DFT results

binary-encounter-Bethe (BEB) theory on Hartree-Fock orbitals with an ωB97M-V threshold predicts that gaseous SnF4(NHMe2) (name: (dimethylamine)tetrafluorotin) (remark: not checked against measurements) has a Maxwellian-averaged ionization rate coefficient at an electron temperature of 2 eV of 4.7e-17 m³/s, a Maxwellian-averaged ionization rate coefficient at an electron temperature of 3 eV of 6.8e-16 m³/s, a Maxwellian-averaged ionization rate coefficient at an electron temperature of 5 eV of 7.4e-15 m³/s and a Maxwellian-averaged ionization rate coefficient at an electron temperature of 10 eV of 5.8e-14 m³/s. binary-encounter-Bethe (BEB) theory on Hartree-Fock orbitals with an ωB97M-V threshold gives gaseous TiF4(NHMe2) (name: (dimethylamine)tetrafluorotitanium) (remark: not checked against measurements; Hartree-Fock's electronic state may differ from DFT's) a Maxwellian-averaged ionization rate coefficient at an electron temperature of 2 eV of 6.6e-17 m³/s, a Maxwellian-averaged ionization rate coefficient at an electron temperature of 3 eV of 8.1e-16 m³/s, a Maxwellian-averaged ionization rate coefficient at an electron temperature of 5 eV of 8e-15 m³/s and a Maxwellian-averaged ionization rate coefficient at an electron temperature of 10 eV of 6e-14 m³/s. binary-encounter-Bethe (BEB) theory on Hartree-Fock orbitals with an ωB97M-V threshold gives gaseous AlO(OH) (name: hydroxooxoaluminium) (remark: not checked against measurements) a Maxwellian-averaged ionization rate coefficient at an electron temperature of 2 eV of 2.1e-16 m³/s, a Maxwellian-averaged ionization rate coefficient at an electron temperature of 3 eV of 1.6e-15 m³/s, a Maxwellian-averaged ionization rate coefficient at an electron temperature of 5 eV of 9.3e-15 m³/s and a Maxwellian-averaged ionization rate coefficient at an electron temperature of 10 eV of 4.5e-14 m³/s. binary-encounter-Bethe (BEB) theory on Hartree-Fock orbitals with an ωB97M-V threshold gives gaseous Sb(SiH3)3 (name: tris(silyl)antimony) (remark: not checked against measurements) a Maxwellian-averaged ionization rate coefficient at an electron temperature of 2 eV of 8.1e-16 m³/s, a Maxwellian-averaged ionization rate coefficient at an electron temperature of 3 eV of 5.8e-15 m³/s, a Maxwellian-averaged ionization rate coefficient at an electron temperature of 5 eV of 3.3e-14 m³/s and a Maxwellian-averaged ionization rate coefficient at an electron temperature of 10 eV of 1.5e-13 m³/s. binary-encounter-Bethe (BEB) theory on Hartree-Fock orbitals with an ωB97M-V threshold predicts that gaseous Hf(NEtMe)4 (name: tetrakis(ethylmethylamido)hafnium (TEMAH)) (remark: not checked against measurements; Hartree-Fock's electronic state may differ from DFT's) has a Maxwellian-averaged ionization rate coefficient at an electron temperature of 2 eV of 1.8e-15 m³/s, a Maxwellian-averaged ionization rate coefficient at an electron temperature of 3 eV of 1.1e-14 m³/s, a Maxwellian-averaged ionization rate coefficient at an electron temperature of 5 eV of 6.2e-14 m³/s and a Maxwellian-averaged ionization rate coefficient at an electron temperature of 10 eV of 3.1e-13 m³/s. binary-encounter-Bethe (BEB) theory on Hartree-Fock orbitals with an ωB97M-V threshold gives gaseous Ru(CO)4(thf) (name: tetracarbonyl(tetrahydrofuran)ruthenium) (remark: not checked against measurements; Hartree-Fock's electronic state may differ from DFT's) a Maxwellian-averaged ionization rate coefficient at an electron temperature of 2 eV of 8.2e-16 m³/s, a Maxwellian-averaged ionization rate coefficient at an electron temperature of 3 eV of 5e-15 m³/s, a Maxwellian-averaged ionization rate coefficient at an electron temperature of 5 eV of 2.9e-14 m³/s and a Maxwellian-averaged ionization rate coefficient at an electron temperature of 10 eV of 1.5e-13 m³/s. binary-encounter-Bethe (BEB) theory on Hartree-Fock orbitals with an ωB97M-V threshold gives gaseous BH2(vinyl) (name: vinylborane) (remark: not checked against measurements) a Maxwellian-averaged ionization rate coefficient at an electron temperature of 2 eV of 1.2e-16 m³/s, a Maxwellian-averaged ionization rate coefficient at an electron temperature of 3 eV of 1.2e-15 m³/s, a Maxwellian-averaged ionization rate coefficient at an electron temperature of 5 eV of 8.6e-15 m³/s and a Maxwellian-averaged ionization rate coefficient at an electron temperature of 10 eV of 4.8e-14 m³/s. binary-encounter-Bethe (BEB) theory on Hartree-Fock orbitals with an ωB97M-V threshold gives gaseous GaMe3(NMe3) (name: trimethyl(trimethylamine)gallium) (remark: not checked against measurements) a Maxwellian-averaged ionization rate coefficient at an electron temperature of 2 eV of 6.5e-16 m³/s, a Maxwellian-averaged ionization rate coefficient at an electron temperature of 3 eV of 4.7e-15 m³/s, a Maxwellian-averaged ionization rate coefficient at an electron temperature of 5 eV of 2.9e-14 m³/s and a Maxwellian-averaged ionization rate coefficient at an electron temperature of 10 eV of 1.5e-13 m³/s. binary-encounter-Bethe (BEB) theory on Hartree-Fock orbitals with an ωB97M-V threshold predicts that gaseous C3F6 (name: hexafluoropropene) (remark: not checked against measurements) has a Maxwellian-averaged ionization rate coefficient at an electron temperature of 2 eV of 5e-17 m³/s, a Maxwellian-averaged ionization rate coefficient at an electron temperature of 3 eV of 4.9e-16 m³/s, a Maxwellian-averaged ionization rate coefficient at an electron temperature of 5 eV of 4.3e-15 m³/s and a Maxwellian-averaged ionization rate coefficient at an electron temperature of 10 eV of 3.4e-14 m³/s. binary-encounter-Bethe (BEB) theory on Hartree-Fock orbitals with an ωB97M-V threshold predicts that gaseous Nb(O)Me2 (name: dimethyloxoniobium) (remark: not checked against measurements; Hartree-Fock's electronic state may differ from DFT's) has a Maxwellian-averaged ionization rate coefficient at an electron temperature of 2 eV of 4.3e-16 m³/s, a Maxwellian-averaged ionization rate coefficient at an electron temperature of 3 eV of 2.9e-15 m³/s, a Maxwellian-averaged ionization rate coefficient at an electron temperature of 5 eV of 1.7e-14 m³/s and a Maxwellian-averaged ionization rate coefficient at an electron temperature of 10 eV of 8.5e-14 m³/s. binary-encounter-Bethe (BEB) theory on Hartree-Fock orbitals with an ωB97M-V threshold predicts that gaseous SeF6 (name: selenium hexafluoride) (remark: not checked against measurements; its ionization threshold is unsure) has a Maxwellian-averaged ionization rate coefficient at an electron temperature of 2 eV of 7e-18 m³/s, a Maxwellian-averaged ionization rate coefficient at an electron temperature of 3 eV of 1.6e-16 m³/s, a Maxwellian-averaged ionization rate coefficient at an electron temperature of 5 eV of 2.4e-15 m³/s and a Maxwellian-averaged ionization rate coefficient at an electron temperature of 10 eV of 2.5e-14 m³/s. binary-encounter-Bethe (BEB) theory on Hartree-Fock orbitals with an ωB97M-V threshold predicts that gaseous Hf(NH2)(NMe2)3 (name: amidotris(dimethylamido)hafnium) (remark: not checked against measurements; Hartree-Fock's electronic state may differ from DFT's) has a Maxwellian-averaged ionization rate coefficient at an electron temperature of 2 eV of 1.1e-15 m³/s, a Maxwellian-averaged ionization rate coefficient at an electron temperature of 3 eV of 7.1e-15 m³/s, a Maxwellian-averaged ionization rate coefficient at an electron temperature of 5 eV of 4.1e-14 m³/s and a Maxwellian-averaged ionization rate coefficient at an electron temperature of 10 eV of 2.1e-13 m³/s. binary-encounter-Bethe (BEB) theory on Hartree-Fock orbitals with an ωB97M-V threshold predicts that gaseous Co(CO)(NO)(OH2) (name: aqua(carbonyl)(nitrosyl)cobalt) (remark: not checked against measurements; its ionization threshold is unsure; Hartree-Fock's electronic state may differ from DFT's; spin-contaminated) has a Maxwellian-averaged ionization rate coefficient at an electron temperature of 2 eV of 4.5e-16 m³/s, a Maxwellian-averaged ionization rate coefficient at an electron temperature of 3 eV of 2.4e-15 m³/s, a Maxwellian-averaged ionization rate coefficient at an electron temperature of 5 eV of 1.3e-14 m³/s and a Maxwellian-averaged ionization rate coefficient at an electron temperature of 10 eV of 6.3e-14 m³/s. binary-encounter-Bethe (BEB) theory on Hartree-Fock orbitals with an ωB97M-V threshold gives gaseous TaCl4 (name: tantalum tetrachloride) (remark: not checked against measurements; Hartree-Fock's electronic state may differ from DFT's) a Maxwellian-averaged ionization rate coefficient at an electron temperature of 2 eV of 3.5e-16 m³/s, a Maxwellian-averaged ionization rate coefficient at an electron temperature of 3 eV of 2.7e-15 m³/s, a Maxwellian-averaged ionization rate coefficient at an electron temperature of 5 eV of 1.9e-14 m³/s and a Maxwellian-averaged ionization rate coefficient at an electron temperature of 10 eV of 1.1e-13 m³/s. binary-encounter-Bethe (BEB) theory on Hartree-Fock orbitals with an ωB97M-V threshold gives gaseous AsH2(NHMe) (name: (methylamino)arsine) (remark: not checked against measurements) a Maxwellian-averaged ionization rate coefficient at an electron temperature of 2 eV of 4e-16 m³/s, a Maxwellian-averaged ionization rate coefficient at an electron temperature of 3 eV of 2.8e-15 m³/s, a Maxwellian-averaged ionization rate coefficient at an electron temperature of 5 eV of 1.6e-14 m³/s and a Maxwellian-averaged ionization rate coefficient at an electron temperature of 10 eV of 7.5e-14 m³/s. binary-encounter-Bethe (BEB) theory on Hartree-Fock orbitals with an ωB97M-V threshold gives gaseous CH3I (name: iodomethane) (remark: not checked against measurements) a Maxwellian-averaged ionization rate coefficient at an electron temperature of 2 eV of 5.4e-16 m³/s, a Maxwellian-averaged ionization rate coefficient at an electron temperature of 3 eV of 3.5e-15 m³/s, a Maxwellian-averaged ionization rate coefficient at an electron temperature of 5 eV of 1.8e-14 m³/s and a Maxwellian-averaged ionization rate coefficient at an electron temperature of 10 eV of 7.7e-14 m³/s. binary-encounter-Bethe (BEB) theory on Hartree-Fock orbitals with an ωB97M-V threshold predicts that gaseous P(CF3)3 (name: tris(trifluoromethyl)phosphine) (remark: not checked against measurements) has a Maxwellian-averaged ionization rate coefficient at an electron temperature of 2 eV of 5.4e-17 m³/s, a Maxwellian-averaged ionization rate coefficient at an electron temperature of 3 eV of 6.2e-16 m³/s, a Maxwellian-averaged ionization rate coefficient at an electron temperature of 5 eV of 6.2e-15 m³/s and a Maxwellian-averaged ionization rate coefficient at an electron temperature of 10 eV of 5.1e-14 m³/s. binary-encounter-Bethe (BEB) theory on Hartree-Fock orbitals with an ωB97M-V threshold predicts that gaseous InO(OH) (name: hydroxooxoindium) (remark: not checked against measurements) has a Maxwellian-averaged ionization rate coefficient at an electron temperature of 2 eV of 2.8e-16 m³/s, a Maxwellian-averaged ionization rate coefficient at an electron temperature of 3 eV of 2e-15 m³/s, a Maxwellian-averaged ionization rate coefficient at an electron temperature of 5 eV of 1.1e-14 m³/s and a Maxwellian-averaged ionization rate coefficient at an electron temperature of 10 eV of 5.3e-14 m³/s. binary-encounter-Bethe (BEB) theory on Hartree-Fock orbitals with an ωB97M-V threshold predicts that gaseous B(O)H (name: hydridooxoboron) (remark: not checked against measurements) has a Maxwellian-averaged ionization rate coefficient at an electron temperature of 2 eV of 2.1e-17 m³/s, a Maxwellian-averaged ionization rate coefficient at an electron temperature of 3 eV of 2.8e-16 m³/s, a Maxwellian-averaged ionization rate coefficient at an electron temperature of 5 eV of 2.7e-15 m³/s and a Maxwellian-averaged ionization rate coefficient at an electron temperature of 10 eV of 1.8e-14 m³/s. binary-encounter-Bethe (BEB) theory on Hartree-Fock orbitals with an ωB97M-V threshold predicts that gaseous RuS (name: ruthenium monosulfide) (remark: not checked against measurements; Hartree-Fock's electronic state may differ from DFT's) has a Maxwellian-averaged ionization rate coefficient at an electron temperature of 2 eV of 8.9e-16 m³/s, a Maxwellian-averaged ionization rate coefficient at an electron temperature of 3 eV of 5.2e-15 m³/s, a Maxwellian-averaged ionization rate coefficient at an electron temperature of 5 eV of 2.5e-14 m³/s and a Maxwellian-averaged ionization rate coefficient at an electron temperature of 10 eV of 9.6e-14 m³/s. binary-encounter-Bethe (BEB) theory on Hartree-Fock orbitals with an ωB97M-V threshold gives gaseous c-C4F8O (name: octafluorotetrahydrofuran) (remark: not checked against measurements; its ionization threshold is unsure) a Maxwellian-averaged ionization rate coefficient at an electron temperature of 2 eV of 1.8e-17 m³/s, a Maxwellian-averaged ionization rate coefficient at an electron temperature of 3 eV of 3e-16 m³/s, a Maxwellian-averaged ionization rate coefficient at an electron temperature of 5 eV of 4e-15 m³/s and a Maxwellian-averaged ionization rate coefficient at an electron temperature of 10 eV of 4e-14 m³/s. binary-encounter-Bethe (BEB) theory on Hartree-Fock orbitals with an ωB97M-V threshold gives gaseous V(NMe2)4 (name: tetrakis(dimethylamido)vanadium) (remark: not checked against measurements; Hartree-Fock's electronic state may differ from DFT's) a Maxwellian-averaged ionization rate coefficient at an electron temperature of 2 eV of 1.4e-15 m³/s, a Maxwellian-averaged ionization rate coefficient at an electron temperature of 3 eV of 8.2e-15 m³/s, a Maxwellian-averaged ionization rate coefficient at an electron temperature of 5 eV of 4.6e-14 m³/s and a Maxwellian-averaged ionization rate coefficient at an electron temperature of 10 eV of 2.3e-13 m³/s. binary-encounter-Bethe (BEB) theory on Hartree-Fock orbitals with an ωB97M-V threshold gives gaseous MoO2Cl2(SMe2) (name: dichloro(dimethyl sulfide)dioxomolybdenum) (remark: not checked against measurements; Hartree-Fock's electronic state may differ from DFT's) a Maxwellian-averaged ionization rate coefficient at an electron temperature of 2 eV of 2.8e-16 m³/s, a Maxwellian-averaged ionization rate coefficient at an electron temperature of 3 eV of 2.8e-15 m³/s, a Maxwellian-averaged ionization rate coefficient at an electron temperature of 5 eV of 2.1e-14 m³/s and a Maxwellian-averaged ionization rate coefficient at an electron temperature of 10 eV of 1.3e-13 m³/s. binary-encounter-Bethe (BEB) theory on Hartree-Fock orbitals with an ωB97M-V threshold gives gaseous NbS2 (name: niobium disulfide) (remark: not checked against measurements; Hartree-Fock's electronic state may differ from DFT's) a Maxwellian-averaged ionization rate coefficient at an electron temperature of 2 eV of 8.9e-16 m³/s, a Maxwellian-averaged ionization rate coefficient at an electron temperature of 3 eV of 5.8e-15 m³/s, a Maxwellian-averaged ionization rate coefficient at an electron temperature of 5 eV of 3e-14 m³/s and a Maxwellian-averaged ionization rate coefficient at an electron temperature of 10 eV of 1.2e-13 m³/s.